We ran r2SCAN+rVV10 on rescaled r2SCAN geometries on the V_Al–F complex in RhAl in Pm-3m, no. 221 (F next to 8 Rh and 6 Al, including the vacancy's formation, F taken from F2 gas, removed Al referred to the pure element) (remark: not checked against measurements) and found that its solution energy E_sol excluding zero-point energy is 1.36 eV and its solution energy E_sol with r²SCAN ZPE is 1.36 eV.

We ran PW6B95-D3(BJ)//ωB97X-D3(BJ) on the pre-abstraction complex for WOF4 + CH3 → WOF3 + CH3F (gas phase) (doublet) (remark: not checked against measurements; strong spin-orbit coupling is left out) and found that its 298 K enthalpy referenced to the isolated reactants is -28.1 kJ mol⁻¹.

We ran r2SCAN+rVV10 with PBEsol's Born charges and ε∞ on TiO2 (anatase, 16 f.u.) with 2 of the Ti sites occupied by Nd and 1 of the O sites vacant (lowest arrangement found, stress-free, space group P1, the ideal anatase cell's axes a ≤ b, single domain at 0 K and fixed strain) (remark: this method missed its lab check; seems to include a switch that may be irreversible; the cell is polar, so this may be a frozen ferroelectric's response) and found that its effective k value along b over ±1 MV/cm is 76.0, its induced polarization along b at 1 MV/cm (stiffer sense) is 4.00 μC/cm2, its volumetric capacitive energy density at 1 MV cm⁻¹ along b, for the field sign giving the smaller induced polarization is 1.95 J/cm³, its P_ind along b at 1 MV/cm (softer field polarity) is 9.28 μC/cm2 and its ESD at 1 MV/cm along b (softer bias polarity) is 2.20 J/cm³.

We ran r²SCAN on an O atom (bonded to 4 In at 2.08 to 2.29 Å) in amorphous In-Ga-O with In:Ga = 3:1 (defect-free, quenched sample 1) (remark: such values missed their lab check; a learned potential made the glass) and found that its ¹⁷O quadrupolar coupling constant C_Q is 2.18 MHz and its asymmetry parameter η of the electric field gradient tensor is 0.86.

When a Cl atom (bonded to Si; one of 4 alike) of intact adsorbed Si2Cl6 on pristine ruthenium (0001) substrate (coverage 0.99 per nm²) is calculated with r2SCAN+rVV10 (remark: at best metastable, as a reacted form is lower), the chlorine–silicon bond length is 2.03 Å and the z − z(top heavy atom of the adsorbate-free surface) is 5.5 Å.

We ran vdW-DF2 on AlEt3 adsorbed on bare Pt(111) (coverage 0.94 per nm², reacted: split into AlC2H5 (on Pt) and 2 × C2H5 (on Pt), 2 Al-C bonds opened) (remark: the same calculation in r2SCAN+rVV10 missed its lab check; counts from the monomer, though the vapour can be largely dimers; other products may be lower) and found that its energy change on reactive adsorption of the gas-phase molecule (negative if exothermic) is -3.24 eV.

We ran LAK + Boltzmann transport with a constant mean free path on Hf2PdSb3 in P-4m2, no. 115 (r2SCAN structure) (remark: the same calculation in r2SCAN missed its lab check; so anisotropic that a polycrystal's value can lie far from the mean) and found that its effective carrier density derived from the magnitude of the averaged Hall coefficient at 295 K is 1.18 ×10²² cm⁻³ and its 295 K Hall mobility per nm of MFP is 2.63 cm²/Vs.

We ran r²SCAN on an O atom (bonded to 2 In and 1 Ga; 3.87 Å from the defect) at interstitial H (charge -1; as H on metal; nearest metals Ga at 1.6 Å, Ga at 2.6 Å, In at 2.7 Å, Zn at 2.9 Å and Ga at 3.0 Å) in amorphous InGaZnO4 (remark: not checked against measurements; a learned potential made the glass; usually not the lowest form at this charge; without the cell's charged background, about 0.2 eV higher per unit of positive charge; with the core hole its sign may differ) and found that its initial-state O 1s core-level binding energy shift relative to the O average in the defect-free film is -0.78 eV and its initial-state ΔBE(O 1s) vs. the same atom without the defect is -0.16 eV.